Task: estimate the r2SCAN+rVV10 result for a free-standing (100) film of 8 cation layers cut from tetragonal (P42/nmc) ZrO2 (indexed on a 3.6 × 3.6 × 5.2 Å cell, with 1 NH3 taken up on each face per 37 Å² cell) (remark: not checked against measurements; it may have no barrier to the lower form; sensitive to the arrangement of H; only metastable).
Answer: mean bond length of NH2 with 1 nearest-neighbour cation at the face of lower vacuum energy 2.12 Å, average partial charge (Bader) on NH2 attached to 1 cation on the face where the vacuum level is lower -0.62 e, average M–O_3c bond length at the lower-vacuum-level surface 2.12 Å, ⟨q_Bader⟩ of O bound to 3 cations at the lower-E_vac surface -1.31 e, average bond length d of OH with 2 cation neighbors on the lower-vacuum-level side 2.21 Å and mean net charge per OH from Bader analysis (bound to 2 cations, lower-vacuum-level face) -0.73 e